{"compound": "BaGe2O7Ti", "space_group": "C2", "method": "r2SCAN", "bulk modulus [GPa]": 105}
{"compound": "Mn3RuSc2", "space_group": "C2/m", "method": "r2SCAN", "bulk modulus [GPa]": 96}